Calculated properties

Nd2Al2SiGe3 (space group P3m1); PBEsol; net magnetic moment μ: 0.9 μB/atom
ordered Ta2W0.5Mo0.5, (110)-oriented film, thickness ~9 Å, Cr replacing the outermost W atoms; HSE06; net magnetic moment μ: 0.1 μB/atom